Simulation summary

crystal  case  functional  shortest bond from adsorbate Ir to surface Ir [Å]  shortest bond from adsorbate C to surface Ir [Å]  longest Ir-C bond length within the adsorbate [Å]  longest C-C bond length within the adsorbate [Å]
Ir(cod)Cp adsorbed on Ir(211) precovered with 1.6 (Cp) per nm²  1.82 nm² cell, cod: 1,5-cyclooctadiene  rev-vdW-DF2  2.66  2.12  2.22  1.55